Computed values

Compound	Symmetry	Case	Method	Remark	Substitutional energy [eV]
NbSe2	P6_3/mmc	In atom occupying a Nb lattice site (site 2 of 2), substituted fraction x = 1/12	SevenNet-l3i5 (machine-learned potential)	doubtful: it includes the strain energy of another functional's geometry	2.17
W2Nb2S5Se3	Pm	Te atom occupying a Se lattice site (site 1 of 3), substituted fraction x = 1/6	rev-vdW-DF2	doubtful: it includes the strain energy of another functional's geometry	0.92
hexagonal close-packed Al	-	substitutional Cu impurity, substituted fraction x = 1/36	r²SCAN-L	doubtful: it includes the strain energy of another functional's geometry	-0.05
WO3	P6_3/mcm	F atom occupying an O lattice site (next to 1 W), substituted fraction x = 1/18	r²SCAN	-	-0.76
AuCaSrSi3	Fmmm	As atom occupying a Si lattice site (site 1 of 2), substituted fraction x = 1/12	r²SCAN+SOC	-	-0.17
SrSiO3	Pna21	Ge substituting for Si, 1 in 8	r²SCAN+rVV10	-	3.80
Al3GaN2Sb2	Cmm2	Se atom occupying a Sb lattice site, substituted fraction x = 1/8	r²SCAN	-	-1.06
BC8 Si	-	substitutional C impurity, substituted fraction x = 1/64	PBEsol	-	1.21
VW3S6Se2	Imm2	As atom occupying a S lattice site (next to 3 W), substituted fraction x = 1/12	r²SCAN	doubtful: it includes the strain energy of another functional's geometry	2.27
B11 TiAg	P4/nmm	Zr substituting for Ti, 1 in 16	HSE06	-	0.15
HfTe	P4/nmm	Bi atom occupying a Hf lattice site, substituted fraction x = 1/16	OFR2	doubtful: it includes the strain energy of another functional's geometry	1.92
zinc blende InSb	F-43m	Ca atom occupying an In lattice site, substituted fraction x = 1/16	PBEsol	-	-0.24